Simulation summary

According to r2SCAN+rVV10, H2O adsorbed on a full inhibitor layer of bis(dimethylamino)dimethylsilane (bound by SiMe2(NMe2)2 + H* → SiC4H12N* + C2H7N; 2.1 per nm²) on amorphous SiO<sub>2</sub> with 4.1 OH per 100 Å² of surface (1.45 nm² cell) (remark: one patch of a glass that a learned potential made; the slab has a lower form) has a difference in cell dipole moment, after minus before adsorption (positive if its positive end points outward) of 0.16 e Å, a vibrational zero-point term in the adsorption energy of 0.11 eV and an adsorption entropy ΔS<sub>ads</sub> at 250 °C and 1 bar, harmonic approximation of -163 J/(mol K).